## non-crystalline InGaZnO₄, O atom (bonded to 2 In, 1 Ga and 1 Zn; 3.97 Å from the defect) at interstitial H (charge -1; as H on metal; nearest metals Zn at 1.6 Å, In at 2.1 Å, Zn at 2.8 Å, In at 3.0 Å and Ga at 3.3 Å)
LAK on r²SCAN geometries results
remark: such values missed their lab check; a learned potential made the glass; usually not the lowest form at this charge
C_Q (e²qQ/h) of ¹⁷O: 3.06 MHz